Calculations on monoclinic Bi2 Se1 Te2 (space group Cm, No. 8) with HSE06+D3(BJ) yield a theoretical band gap of 0.63 eV. When Bi2 Se1 Te2 (R-3m) is measured, the band gap is 0.29 eV (maximum of Bi2Te3-Bi2Se3 solid solutions, near this composition). With OFR2, we obtain for a cubic Co1 Ni1 Ti1 Zn1(1 1 0) slab (space group F-43m, No. 216) (10.2 Å thick) a theoretical band gap of 0.00 eV. Calculations on orthorhombic Mg2 O8 Sn5 Zn1 (space group Pmm2, No. 25) with hybrid DFT (HSE06) yield a theoretical band gap of 1.69 eV. Calculations on alpha-MgCl2 (space group R-3m) with rev-vdW-DF2 yield a theoretical band gap of 5.34 eV. In experiments on it, the band gap is 9.2 eV. Calculations on orthorhombic In1 Zr5 (space group Cmmm, No. 65) with hybrid DFT (HSE06) yield a theoretical band gap of 0.00 eV. With r2SCAN+rVV10, we obtain for tetragonal Mg4 Rh1 Sc5 (space group P4/mmm, No. 123) a theoretical band gap of 0.00 eV. With hybrid DFT (HSE06), we obtain for a monoclinic Cl2 Cs2 F4 Ti1(0 1 0) slab (space group C2/m, No. 12) (6.9 Å thick) a theoretical band gap of 5.04 eV. With vdW-DF-cx, we obtain for orthorhombic Pb8 S3 Se3 Te2 (space group F222, No. 22) (remark: doubtful: the cell's symmetry or starting geometry may have kept it from a lower structure) a theoretical band gap of 0.25 eV.